With r²SCAN, we obtain for an O atom (bonded to 3 Ga; 3.01 Å from the defect) at interstitial H (charge -1; as H on metal; nearest metals Zn at 1.6 Å, In at 1.9 Å, Zn at 2.6 Å, Ga at 3.0 Å and In at 3.3 Å) in InGaZnO4 with an amorphous structure (remark: not checked against measurements; a learned potential made the glass; usually not the lowest form at this charge; without the cell's charged background, about 0.2 eV higher per unit of positive charge; with the core hole its sign may differ) an initial-state O 1s binding energy relative to the average for oxygen in the defect-free film of 0.63 eV and an initial-state O 1s core-level shift (CLS) from the same atom's binding energy in the pristine structure of -0.10 eV.